First-principles data

crystal	space group	case	theory	remark	result	lab value
CHBr3	P63	at 8 GPa	r2SCAN+D3(BJ)	-	electron band mass 0.68 m_e	-
FeTaNbO<sub>6</sub> (iron tantalum niobium oxide)	Cm	uud state	TASK	-	magnetization M 0.15 μB/atom	-
InAg6Al	P4/mmm	-	GAM	-	lowest zone-center optical phonon frequency (negative if imaginary) 79.04 cm-1	-
Pb<sub>5</sub>S<sub>5</sub>SnTe	P3m1	-	HSE06	-	calculated min. direct gap 0.834 eV	-
MgCdHg<sub>4</sub>S<sub>6</sub> (magnesium cadmium mercury sulfide)	Cm	ε_[100] = +1.6%, uniaxial	HSE06	-	a-axis lattice constant 7.315 angstrom; b lattice parameter 12.38 angstrom; lattice parameter c 6.761 angstrom; volumetric mass density 6.139 g/cm^3; average distance from each atom to its closest neighbor 2.519 angstrom; shortest S–X distance (X in the first shell) 2.457 angstrom	-
Ca5MgTe5S	Cm	-1.5% biaxial strain in the (100) plane	r2SCAN	-	harmonic average of the effective mass of holes over crystal directions 0.416 m_e; E(ε) − E(0) 3.590 meV/atom; half-trace of the in-plane stress tensor (compression negative) -1.262 GPa	-
Pt<sub>5</sub>Cu<sub>7</sub> intermetallic	Cm	under biaxial strain of +3% in the (001) plane, other dimensions fixed	MEAM (force field)	-	E(ε) − E(0) 25.34 meV/atom; half-trace of the in-plane stress tensor (compression negative) 9.375 GPa	-
WCuAl intermetallic	Imma	-	r2SCAN	-	bulk elastic modulus 219 GPa	-
GeBr2	P63mc	-	LDA	-	electron band mass 0.33 m_e	-
As<sub>2</sub>O<sub>8</sub>Pb<sub>3</sub>	C2/m	in the Pb<sub>3</sub>P<sub>2</sub>O<sub>8</sub> lattice	rev-vdW-DF2	doubtful: it relaxed to a cell whose proportions differ from the given one's by over 8%	calculated band gap 3.10 eV	-
MgTiPd2	Cmmm	-	TM	-	average DOS within approximately ±0.2 eV of the Fermi level 0.741 states/eV per atom	-
LaCoAl<sub>6</sub> intermetallic	P4/mmm	in the LaCoGa<sub>6</sub> lattice	r2SCAN	-	calculated band gap 0.00 eV	-
Nb<sub>4</sub>Mo<sub>3</sub>Ni<sub>2</sub> intermetallic	P-3m1	ε_[1-100] = -2.25%, uniaxial	SevenNet-l3i5 (machine-learned potential)	-	E(ε) − E(0) 1.525 meV/atom; uniaxial stress (+ tensile, − compressive) -1.446 GPa	-
Fe<sub>10</sub>CoPt intermetallic	P-1	-	PBEsol	-	average DOS within approximately ±0.4 eV of the Fermi level 0.795 states/eV per atom; degree of spin polarisation around E<sub>F</sub> -4.08 %; maximum spin magnetic moment on a single atom 2.625 Bohr magnetons	-
PbS (lead sulfide)	P6<sub>3</sub>mc	(0001) plane strained biaxially by +1%	r2SCAN+rVV10	-	calculated band gap 0.52 eV	unstrained PbS (NaCl type, Fm-3m): band gap = 0.42 eV (300 K, direct)
AsAu<sub>4</sub>K<sub>2</sub>P	C2	C2 configuration	r2SCAN	doubtful: it includes the strain energy of another functional's geometry	relative energy E<sub>rel</sub> (reference: I-4 ordering) 4.002 meV/atom	-